Compound; Symmetry; Theory; Remark; Energy of mixing from W2MoO9 and Te2MoO9 in the P-3m1 structure [meV/atom]
WTeMoO9; P3m1; DFT (PBE); doubtful: it includes the strain energy of another functional's geometry; -25.69